First-principles data

the Σ3 (11-1)/(-1-15)[1-10] asymmetric tilt grain boundary in fcc Cu, pulled along its normal at 0 K with the lateral lattice held, 39-site bicrystal 2.5 Å across at its narrowest with boundaries 14 Å apart, 450 eV cutoff | r²SCAN | average transverse stress at the maximum normal stress, tensile positive 11.0 GPa | shear stress on the boundary plane at the highest normal stress 1.1 GPa
fcc Al Σ7 (321)[-111] symmetric tilt GB with Cd substituted for Al, one Cd atom per 0.30 nm² of GB area, tension normal to the GB at 0 K, lateral lattice parameters fixed, 52-site bicrystal, minimum width 4.9 Å, GB spacing 14 Å | r²SCAN | average transverse stress at the maximum normal stress, tensile positive 4.4 GPa | shear stress on the boundary plane at the highest normal stress 0.0 GPa